Relaxed structures from a DFT study of interstitial Mn in GaAl7N8 (Cm)

They can include metastable forms and reference structures, such as a clean host or a free molecule. Learned potentials proposed many of the starting structures, and made any amorphous part.

A periodic cell (Al28Ga4MnN32, charge +3, net moment 4 μB), relaxed in DD-RSH-CAM with forces of up to 0.15 eV/Å left:
65
Lattice="-5.0094 -6.2314 -5.3961 5.0094 -6.2314 5.3961 -5.0098 -6.2314 5.3975" pbc="T T T"
Al -4.835 -7.56 -2.606
N -4.497 -9.359 -1.976
Al -2.487 -9.359 -1.829
Al -2.452 -6.202 -1.79
Al -2.456 -3.127 -1.814
N -4.349 -6.112 -1.73
N -6.977 -9.359 0.02
Ga -5.048 -9.359 -0.015
N -1.933 -9.359 -0.029
Al -0.019 -9.358 0.018
N -1.936 -6.251 -0.002
N -1.81 -3.127 0.124
N -4.394 -10.951 0.857
Al -7.514 -10.917 0.922
Al -2.5 -10.905 0.878
N 0.616 -10.891 0.921
N -4.395 -7.767 0.857
Al -2.5 -7.813 0.879
N 0.615 -7.825 0.921
Al -2.599 -4.788 0.883
N 0.588 -4.617 0.939
N 0.592 -1.633 0.937
Mn -0.84 -3.128 1.799
Al -4.98 -10.938 2.635
Al -4.981 -7.78 2.635
N -1.842 -14.059 2.679
N -6.953 -14.016 2.699
Al -5.04 -14.033 2.718
N -6.868 -10.904 2.712
N -1.87 -10.928 2.672
Al 0.024 -10.868 2.695
N -1.87 -7.791 2.672
Al 0.024 -7.85 2.696
N -1.845 -4.663 2.682
Al 0.17 -4.927 2.793
N -4.339 -9.359 3.438
N -4.376 -12.477 3.546
Al -2.443 -9.359 3.521
N -4.377 -6.24 3.546
N -4.456 -15.59 3.609
Al -2.486 -12.454 3.593
N 0.664 -9.359 3.592
Al -2.487 -6.265 3.594
Al 2.557 -6.284 3.606
Al -2.605 -15.592 3.696
N 0.661 -6.375 3.666
Al -4.733 -9.356 5.167
Ga -5.009 -12.485 5.385
N -1.92 -12.48 5.39
Al -0.022 -12.454 5.421
N -2.003 -9.359 5.368
Ga -0.03 -9.359 5.394
Al -0.022 -6.264 5.421
Ga -5.009 -6.231 5.384
N -1.919 -6.237 5.39
N 3.073 -6.236 5.394
Al -2.506 -14.032 6.318
Al -2.484 -10.926 6.292
N 0.568 -10.937 6.34
Al -2.483 -7.791 6.291
N 0.568 -7.781 6.34
Al 2.41 -7.699 6.278
N -1.859 -14.045 8.108
N -1.944 -10.933 8.095
Al -0.031 -10.917 8.114

A periodic cell (Al28Ga4MnN32, charge +1), relaxed in DD-RSH-CAM with forces of up to 0.18 eV/Å left:
65
Lattice="-5.0094 -6.2314 -5.3961 5.0094 -6.2314 5.3961 -5.0098 -6.2314 5.3975" pbc="T T T"
Al -4.909 -7.631 -2.598
N -4.412 -9.348 -1.864
Al -2.487 -9.348 -1.803
Al -2.46 -6.205 -1.792
Al -2.471 -3.116 -1.806
N -4.359 -6.143 -1.749
Ga -10.013 -12.461 0.004
Al -5 -12.49 0.03
N -1.934 -12.458 0.002
N -6.957 -9.348 0.018
Ga -5.014 -9.348 -0.002
N -1.901 -9.348 -0.004
N -1.933 -6.238 0.002
N -1.874 -3.116 -0.015
Al -7.498 -10.912 0.912
N -4.382 -10.946 0.892
Al -2.487 -10.902 0.899
N 0.629 -10.878 0.925
Al -2.487 -7.794 0.899
N 0.629 -7.818 0.924
N -4.381 -7.75 0.892
Al -2.512 -4.706 0.895
N 0.589 -4.62 0.936
N 0.589 -1.612 0.937
Mn -0.761 -3.116 1.801
N -6.914 -14.013 2.709
Al -5.002 -14.022 2.716
N -1.867 -14.01 2.721
N -6.876 -10.901 2.7
Al -4.983 -10.921 2.66
N -1.872 -10.91 2.693
Al 0.023 -10.875 2.698
Al -4.983 -7.774 2.66
N -1.872 -7.786 2.693
Al 0.023 -7.821 2.698
N -1.867 -4.686 2.721
Al 0.101 -4.833 2.798
N -4.354 -9.348 3.493
N -4.415 -15.579 3.608
Al -2.526 -15.579 3.642
N -4.375 -12.458 3.561
Al -2.48 -12.456 3.598
Al -2.458 -9.348 3.56
N 0.642 -9.348 3.57
N 0.65 -6.321 3.648
Al 2.55 -6.259 3.604
N -4.375 -6.237 3.561
Al -2.48 -6.239 3.598
Al -4.903 -9.348 5.213
Al -4.998 -15.579 5.409
Ga -5.004 -12.466 5.401
N -1.902 -12.451 5.404
Al 0.01 -12.437 5.426
N -1.963 -9.348 5.387
Ga 0.004 -9.348 5.401
N -1.902 -6.244 5.404
Al -2.489 -14.015 6.308
Al -2.5 -10.9 6.309
N 0.619 -10.923 6.34
Al -2.5 -7.796 6.309
N 0.619 -7.773 6.34
Al 2.498 -7.758 6.291
N -1.867 -14.026 8.096
N -1.905 -10.914 8.105
Al 0.008 -10.905 8.112

A periodic cell (Al28Ga4MnN32, charge +1, net moment 4 μB), relaxed in DD-RSH-CAM with forces of up to 0.13 eV/Å left:
65
Lattice="-5.0094 -6.2314 -5.3961 5.0094 -6.2314 5.3961 -5.0098 -6.2314 5.3975" pbc="T T T"
Al -4.87 -7.663 -2.595
N -4.35 -9.348 -1.823
Al -2.453 -9.348 -1.783
N -4.354 -6.153 -1.755
Al -2.452 -6.208 -1.795
Al -2.482 -3.116 -1.832
N -1.894 -3.116 -0.065
Ga -10.003 -12.464 0.006
N -6.903 -12.468 0.007
Al -5.002 -12.482 0.022
N -1.928 -12.45 0
N -6.952 -9.348 0.034
Ga -4.998 -9.348 0.005
N -1.889 -9.348 0.02
Al 0.003 -9.348 0.031
N -1.928 -6.246 0
Al -7.496 -10.916 0.916
N -4.379 -10.949 0.898
Al -2.487 -10.902 0.903
N 0.632 -10.88 0.924
Al -2.487 -7.793 0.904
N 0.632 -7.816 0.924
N -4.38 -7.746 0.898
Al -2.535 -4.727 0.87
N 0.627 -4.632 0.917
N 0.627 -1.601 0.917
Mn -0.945 -3.116 1.813
N -6.908 -14.013 2.707
Al -5.003 -14.016 2.712
N -1.902 -13.997 2.747
N -6.875 -10.905 2.693
Al -4.985 -10.922 2.66
N -1.87 -10.91 2.694
Al 0.022 -10.884 2.696
Al -4.985 -7.774 2.66
N -1.87 -7.785 2.694
Al 0.022 -7.811 2.696
N -1.902 -4.698 2.747
Al 0.139 -4.801 2.801
N -4.346 -9.348 3.484
N -4.445 -15.579 3.621
N -4.38 -12.455 3.561
Al -2.488 -12.442 3.607
Al -2.447 -9.348 3.559
N 0.636 -9.348 3.555
Al -2.488 -6.253 3.607
N 0.655 -6.311 3.641
Al 2.557 -6.256 3.601
N -4.38 -6.241 3.561
Al -2.587 -15.579 3.701
Al -4.868 -9.348 5.208
Ga -4.994 -12.463 5.402
N -1.893 -12.459 5.403
Al 0.007 -12.445 5.418
N -1.953 -9.348 5.382
Ga 0.007 -9.348 5.389
Al -2.487 -14.011 6.312
Al -2.48 -10.905 6.301
N 0.608 -10.926 6.331
Al -2.48 -7.791 6.301
N 0.608 -7.769 6.331
Al 2.475 -7.737 6.266
N -1.866 -14.022 8.09
N -1.898 -10.914 8.103
Al 0.007 -10.911 8.109

A periodic cell (Al28Ga4MnN32, charge -2, net moment 3 μB), relaxed in DD-RSH-CAM with forces of up to 0.17 eV/Å left:
65
Lattice="-5.0094 -6.2314 -5.3961 5.0094 -6.2314 5.3961 -5.0098 -6.2314 5.3975" pbc="T T T"
Al -4.953 -7.777 -2.672
Al -2.198 -3.115 -1.953
N -4.362 -9.342 -1.845
Al -2.466 -9.341 -1.814
N -4.329 -6.266 -1.831
Al -2.465 -6.229 -1.823
N -6.938 -12.455 0.016
Al -5.03 -12.46 0.002
Ga -9.973 -12.413 0.008
N -1.868 -12.396 -0.023
N -6.977 -9.344 0.024
Ga -5.023 -9.31 -0.015
N -1.896 -9.316 -0.019
Al 0.011 -9.338 0.037
N -1.967 -6.197 -0.014
Ga -0.039 -6.22 -0.014
N -1.853 -3.065 -0.004
N -4.397 -10.888 0.845
Al -2.513 -10.882 0.845
Al -7.54 -10.894 0.937
N 0.604 -10.867 0.939
Al -2.505 -7.763 0.868
N 0.567 -7.77 0.89
N -4.378 -7.731 0.859
Al -2.501 -4.629 0.91
N 0.579 -1.545 0.94
N 0.502 -4.67 0.961
N -4.183 -13.721 1.096
Al -4.913 -10.937 2.642
N -1.991 -10.909 2.618
Al -4.927 -7.721 2.644
N -6.862 -14.025 2.689
Al -4.956 -13.999 2.71
N -6.776 -10.979 2.657
N -1.937 -7.788 2.675
Al -0.013 -7.795 2.702
Al -0.016 -4.656 2.729
N -1.896 -4.645 2.731
N -1.821 -14.01 2.792
Al -0.003 -10.84 2.842
N 1.028 -9.289 3.087
N -4.463 -9.327 3.538
N -4.406 -15.564 3.624
Al -2.511 -15.562 3.623
N -4.363 -12.443 3.599
Al -2.481 -12.435 3.624
Al -2.547 -9.362 3.574
Al 2.526 -6.252 3.609
N -4.343 -6.217 3.583
Al -2.474 -6.222 3.602
N 0.627 -6.19 3.574
Mn 0.99 -8.478 4.88
Ga -0.561 -9.995 5.136
Al -0.004 -12.408 5.35
N -1.962 -12.492 5.439
Al -4.903 -9.332 5.401
N -2.388 -9.403 5.475
Al -2.549 -14.034 6.342
Al -2.521 -7.78 6.317
Al -2.652 -10.991 6.381
N 0.657 -11.013 6.433
Al 2.693 -7.661 6.398
N -1.762 -13.934 8.047
N -1.895 -10.909 8.114
Al 0.015 -10.899 8.127
